First-principles data

Compound & Space group & System & Theory & Remark & Result \\
\hline
YRhInGa$_4$ & P4/mmm, tetragonal & neutral V$_{Y}$ center, supercell size: 28 atoms, reference: pure elements & HSE & doubtful: it includes the strain energy of another functional's geometry & formation energy E$_f$ 2.96 eV \\
Hf$_6$GaSb$_2$ & P$\bar{6}$2m, hexagonal & - & PET-MAD-S 1.6 (machine-learned potential) & - & E$_{form}$ -0.54 eV/atom \\
NbRh2Al & P4/mmm & (110) surface, 8.1 Å film & HSE & - & DOS within ~0.2 eV of E$_F$ 0.641 states/eV per atom \\
Sb$_3$AsTe$_3$ & C2/m, monoclinic & neutral Sb$_{As}$ center, supercell of 42 atoms & HSE06+D3(BJ) & - & DOS within ~0.4 eV of E$_F$ 0.134 states/eV per atom \\
Ta$_2$WMn & Pmma, orthorhombic & - & HSE & - & Debye temperature Θ$_D$ from the average sound velocity 359.5 K \\
Ir$_2$Rh & I4/mmm, tetragonal & - & GGA-PBEsol & - & atomic volume 13.9 Å3/atom \\
(10$\bar{1}$0)-oriented NaTl$_2$CrCl$_6$ surface & P$\bar{3}$m1, trigonal & 11.9 Å thick film & r²SCAN & - & ionization potential 6.60 eV \\
NiCuF$_6$ & R$\bar{3}$, rhombohedral & - & PET-OMat-S (machine-learned potential) & - & atomic volume 11.7 Å3/atom \\
Mg$_5$BeS$_3$Te$_3$ & Cm, monoclinic & - & PET-OMat-S+D3(BJ) (machine-learned potential) & - & Debye temperature Θ$_D$ from the average sound velocity 248.2 K \\
(100)-oriented ScFe$_4$As$_2$ surface & P4$_2$/mnm, tetragonal & 10.4 Å thick film & MGGAC & doubtful & E$_{vac}$ − E$_F$ 4.91 eV \\
Fe$_2$Co$_3$PdPt & Cm, monoclinic & - & r²SCAN & doubtful: it includes the strain energy of another functional's geometry & mixing enthalpy with respect to C2/m Fe$_2$Co$_3$Pt$_2$ and C2/m Fe$_2$Co$_3$Pd$_2$ -2.458 meV per atom \\
Sc$_3$RuPt$_2$ & P4/mmm, tetragonal & - & r²SCAN & - & DOS within ~0.4 eV of E$_F$ 0.396 states/eV per atom \\
Au$_4$Ag & I4/mmm, tetragonal & - & LDA & - & DOS within ~0.4 eV of E$_F$ 0.256 states/eV per atom \\
(010)-oriented Cd$_2$ZnWO$_6$ surface & P2$_1$/c, monoclinic & 11.0 Å thick film & GGA-PBEsol & - & specific surface energy 0.78 J/m^2 \\
GeHfO$_3$ & R3m, rhombohedral & - & HSE & - & lattice parameter a 5.774 Å; length of lattice vector c 7.335 Å; calculated density 7.037 g cm⁻³; average distance from each atom to its closest neighbor 1.976 Å; closest atom–atom distance 1.966 Å \\
CuPd5Au6In4 & Fmmm & - & r²SCAN & - & calculated density 13.69 g cm⁻³; average distance from each atom to its closest neighbor 2.803 Å; lattice parameter a 8.224 Å; unit cell dimension b 8.290 Å; length of lattice vector c 15.92 Å; average distance between Pd and its 12 nearest neighbours 2.882 Å \\
ZnTiO3 & Cmc21 & - & GGA-PBEsol & - & VRH shear modulus G 63.67 GPa; Young's modulus E in the Hill approximation 168.7 GPa; VRH Poisson's ratio 0.325; longitudinal wave speed c$_L$ in a polycrystal 6.925 km s⁻¹; polycrystalline transverse sound velocity 3.528 km s⁻¹ \\
Rb2PbO3 & Pnma & Ga substituting for Pb, 1 in 4 & r²SCAN & - & net μ$_{spin}$ per cell 1 μ_B; maximum spin magnetic moment on a single atom 0.739 μ_B \\
Nb2WCrC2 & P4mm & (110) surface, 8.9 Å film & HISS & - & E$_{vac}$ − E$_F$ 4.48 eV \\
Cs$_4$RhO$_4$ & I4/m, tetragonal & N$_{O}$ center, 1 of 16 replaced & optPBE-vdW & not the ground state & net μ$_{spin}$ per cell 9 μ_B; maximum spin magnetic moment on a single atom 1.556 μ_B \\
(10$\bar{1}$0)-oriented Ir$_2$B$_3$ surface & P6$_3$/mmc, hexagonal & 10.7 Å thick film & r²SCAN & - & E$_{vac}$ − E$_F$ 5.23 eV \\
HfZrN$_2$ & P$\bar{6}$m2, hexagonal & Ta$_{Hf}$ center, x_Ta = 8.33% & r²SCAN & - & DOS within ~0.4 eV of E$_F$ 0.256 states/eV per atom \\
(010)-oriented MnFe$_4$PtNi$_2$ surface & Cm, monoclinic & 6.8 Å thick film & GGA-PBEsol & - & magnetization M 2.06 Bohr magnetons per atom \\
Nb$_8$As$_3$P$_5$ & Cmm2, orthorhombic & neutral As$_{P}$ center (site 2 of 3), supercell of 32 atoms & HSE12s & - & DOS within ~0.4 eV of E$_F$ 0.169 states/eV per atom \\
NbV3O8 & C2/m & - & r²SCAN & doubtful: the cell and its end members may not have kept one structure & mixing enthalpy with respect to Cmcm VO$_2$ and Cmcm NbO$_2$ -27.3 meV per atom \\
(11$\bar{2}$0)-oriented TiS surface & P6$_3$/mmc, hexagonal & 4.8 Å thick film & GGA-PBEsol & - & E$_{vac}$ − E$_F$ 3.72 eV \\
Sn$_2$GeTe$_4$ & P$\bar{1}$, triclinic & Bi$_{Sn}$ center, 1 of 10 replaced & r²SCAN & - & lattice parameter a 4.205 Å; unit cell dimension b 7.400 Å; length of lattice vector c 8.291 Å; average distance from the dopant site to its 6 nearest neighbors 3.138 Å; relative change in mean atomic volume 0.848 % \\
(001)-oriented Sc$_4$FeBi surface & C2/c, monoclinic & 7.7 Å thick film & r²SCAN+SOC & - & E$_{vac}$ − E$_F$ 3.31 eV \\
1T-HfS2 & P-3m1 & Er substituting for Hf, 1 in 9 & HSE06+D3(BJ) & - & theoretical energy gap between occupied and unoccupied states 0.000 eV \\
(110)-oriented Zr$_4$RuRh surface & P4/mmm, tetragonal & 6.9 Å thick film & GGA-PBEsol & - & specific surface energy 1.92 J/m^2 \\
(001)-oriented RbSb$_2$Se$_4$ surface & P$\bar{1}$, triclinic & 9.3 Å thick film & GGA-PBEsol & - & specific surface energy 0.24 J/m^2 \\
Ti$_2$Ag & I4/mmm, tetragonal & Al$_{Ti}$ center, 1 of 18 replaced & GGA-PBEsol & - & lattice parameter a 2.897 Å; length of lattice vector c 11.82 Å; average distance from the dopant site to its 12 nearest neighbors 2.837 Å; relative change in mean atomic volume -0.352 % \\